Computed values

Mg on Ga's site with added H near the interface of pseudomorphic Al0.25Ga0.75N on GaN(0001), 3.7 Å into the GaN from interface 1, the Ga face, (0001), of GaN against Al0.25Ga0.75N | hybrid DFT (HSE06) (remark: one site in one model; not checked against measurements) | hydrogen binding energy relative to the interstitial 5.3 Å inside GaN, with the Fermi level at the valence band maximum of GaN (positive if bound): 0.88 eV | energy gained by moving H from an interstitial site 5.3 Å into GaN to the bound site, EF at the gap centre of GaN: 0.96 eV | ΔEb (positive if bound) with respect to H_i 5.3 Å deep in the GaN, EF = E_CBM(GaN): 0.28 eV